Simulation summary

LiSn2IBr4 [C2/m, no. 12] | r2SCAN+rVV10 shifted to the HSE06 gap | direct absorption edge (α = 1 μm⁻¹) 3.05 eV | calculated E_onset − Eg 0.07 eV | direct absorption edge (α = 10 μm⁻¹) 3.36 eV | direct contribution to the absorption coefficient at 589 nm 0.00 per μm | ideal solar cell efficiency for a 0.5 μm thick absorber with direct absorption only 4.1 %
LaCoRuGe2 [I-4m2] | r2SCAN | imaginary part of the interband dielectric function at 0.5 eV 23 | imaginary part of the interband dielectric function at 0.75 eV 28 | imaginary part of the interband dielectric function at 1 eV 22 | imaginary part of the interband dielectric function at 1.25 eV 18 | imaginary part of the interband dielectric function at 1.5 eV 17 | imaginary part of the interband dielectric function at 2 eV 15
La6Ga2Bi [Immm, no. 71] | r2SCAN | Js 0.12 T | DOS spin polarization at EF 34 %
Y2ScGaN [P4/mmm, no. 123] | r2SCAN | ε1 at 633 nm 7.4 | imaginary part of the dielectric constant at a wavelength of 633 nm 31
ordered YTe0.5Se0.5 [R3m, no. 160] | r2SCAN+rVV10 | Y-4d N(EF) per eV per Y atom 0.17 | Te-5s N(EF) per eV per Te atom 0.002 | Te-5p N(EF) per eV per Te atom 0.015 | Se-4p N(EF) per eV per Se atom 0.012
Ba2PtBi3 [Fmmm, no. 69] | r2SCAN+rVV10 | E_f -0.78 eV/atom
LaSeS [P21/c, no. 14] | r2SCAN | CBM effective mass 0.43 m₀
Zr6Pd5Cu [P-1, no. 2] | r2SCAN | n(Zr 4d) per atom summed over filled states 3.0 | mean energy of the filled zirconium 4d states measured from the Fermi level -2.16 eV | n(Pd 4d) per atom summed over filled states 9.2 | mean energy of the filled palladium 4d states measured from the Fermi level -3.81 eV | n(Cu 3d) per atom summed over filled states 9.7 | mean energy of the filled copper 3d states measured from the Fermi level -3.19 eV
Ca2Pd5InAl2 [P4/mbm, no. 127] | r2SCAN | average Bader volume per Ca atom 13.3 Å3 | average Bader volume per Pd atom 24.3 Å3 | average Bader volume per In atom 18.9 Å3 | average Bader volume per Al atom 7.5 Å3
MgAu5As [P4/mmm, no. 123] | r2SCAN | bare Drude plasma energy 7.08 eV | minimum principal-axis bare plasma energy ħω_p,min 6.92 eV | negative of the ratio of the real to the imaginary part of the permittivity at 633 nm 1.3 | solar-weighted absorptance of an optically thick sample 24 % | visible light transmittance of a 10 nm film 31 % | spectral width of the indefinite-permittivity range 0.00 eV
Ba2CuGa [P21/m, no. 11] | r2SCAN | reflectivity for light of wavelength 450 nm 45 % | reflectivity for light of wavelength 550 nm 52 % | reflectivity for light of wavelength 633 nm 52 % | reflectivity for light of wavelength 650 nm 51 %
Ca2PtIn8 [P4/mmm] | r2SCAN | D(EF) with spin-orbit interaction 0.34 per eV per atom
BaPb2Br6 [P-31m] | r2SCAN shifted to the HSE06 gap + spin-orbit coupling | refractive index in the long-wavelength limit 2.03 | optical permittivity ε_opt 4.11 | 589 nm refractive index 2.13 | Δn(λ → ∞) 0.025 | birefringence at a wavelength of 589 nm 0.030 | reciprocal dispersive power 13
CoPd2Ag [R-3m, no. 166] | r2SCAN | imaginary part of the interband dielectric function at 3 eV 13 | imaginary part of the interband dielectric function at 5 eV 4.4
Cu2HfSeS2 [C2/m, no. 12] | r2SCAN | mh* along b 0.34 m₀ | mh at 8° to the (001) plane normal 1.6 m₀ | effective mass of holes at 8° to the a-axis 1.9 m₀
CuZn2WO6 [P1, no. 1] | r2SCAN | CBM effective mass 5.60 m₀
Ca6S5 [C2/m, no. 12] | r2SCAN+rVV10 shifted to the HSE06 gap | calculated E_onset − Eg 0.23 eV | direct absorption edge (α = 10 μm⁻¹) 1.84 eV | direct contribution to the absorption coefficient at 589 nm 18 per μm | ideal solar cell efficiency for a 0.5 μm thick absorber with direct absorption only 24.3 %
KSbF5 [Cm, no. 8] | r2SCAN | n(K 3p) per atom summed over filled states 6.0 | band center ε_3p − E_VBM of occupied K states -10.89 eV | n(Sb 5s) per atom summed over filled states 1.1 | band center ε_5s − E_VBM of occupied Sb states -6.22 eV | n(Sb 5p) per atom summed over filled states 1.0 | band center ε_5p − E_VBM of occupied Sb states -4.39 eV
WRhIr2 [Ama2] | r2SCAN | E_f -0.35 eV/atom
C6H6As2Cl4N2 [P-1, no. 2] | r2SCAN+rVV10 | me* (5° from [11−1]) 0.76 m₀ | electron effective mass along a direction 27° from [100] 2.3 m₀ | me* (7° from [011]) 4.0 m₀
Y3MgIn3Te8 [R-3m, no. 166] | r2SCAN+rVV10 | ε1 at 633 nm 11 | imaginary part of the dielectric constant at a wavelength of 633 nm 4.5
RbBa2MnCl8 [P-1, no. 2] | r2SCAN+U+rVV10 | average Bader volume per Rb atom 29.1 Å3 | average Bader volume per Ba atom 26.3 Å3 | average Bader volume per Mn atom 9.6 Å3 | average Bader volume per Cl atom 32.1 Å3
InNbF6 [R-3] | r2SCAN | density ρ 3.53 g cm⁻³
Na3Tl3OsO8 [C2/m, no. 12] | r2SCAN shifted to the HSE06 gap | nc(589 nm) 1.89 | index of refraction along b at a wavelength of 589 nm 1.70 | RI (589 nm, ⊥ bc plane) 2.10
RbZn(HSeO3)2Cl [P2/c, no. 13] | r2SCAN + spin-orbit coupling | spin splitting of the valence band 0.00 meV | α (VB spin splitting) 0.00 eV Å | spin splitting ΔCB 0.00 meV | spin-splitting coefficient α for conduction electrons 0.00 eV Å
Ti6Rh5Ga [Immm] | r2SCAN | average Bader volume per Ti atom 10.0 Å3 | average Bader volume per Rh atom 20.2 Å3 | average Bader volume per Ga atom 17.1 Å3
C18H28CoN6O12 [P-1] | r2SCAN+rVV10 | average N Bader charge -1.32 e | average H Bader charge 0.22 e | average Co Bader charge 1.42 e | average C Bader charge 0.85 e | average O Bader charge -1.25 e
Pb2ZnO2Br2 [C2/m, no. 12] | r2SCAN+rVV10 | average Pb Bader charge 1.31 e | average Zn Bader charge 1.21 e | average O Bader charge -1.24 e | average Br Bader charge -0.68 e
RbTlBiBr6 [P312, no. 149] | HSE06 | calculated direct band gap 0.87 eV | calculated band gap including spin-orbit coupling 0.70 eV
KLiZn2Cl6 [C2/c] | r2SCAN+rVV10 | principal EFG component Vzz at the K site -1.61 ×10²¹ V/m² | asymmetry parameter η of the K EFG tensor 0.35 | K quadrupolar coupling constant CQ (absolute value) 2.35 MHz | K NQR frequency ν_NQR (highest line) 1.20 MHz | principal EFG component Vzz at the Li site -0.073 ×10²¹ V/m² | asymmetry parameter η of the Li EFG tensor 0.37
KBaMnO4 [Pnma, no. 62] | r2SCAN+U | energy above hull (E_hull) 0.0 meV atom⁻¹ | density ρ 4.23 g cm⁻³
Sc4Co2Ag [R-3m, no. 166] | r2SCAN | principal EFG component Vzz at the Co site 1.25 ×10²¹ V/m² | asymmetry parameter η of the Co EFG tensor 0.08 | Co quadrupolar coupling constant CQ (absolute value) 12.7 MHz | Co NQR frequency ν_NQR (highest line) 2.71 MHz | principal EFG component Vzz at the Ag site -0.49 ×10²¹ V/m² | asymmetry parameter η of the Ag EFG tensor 0.34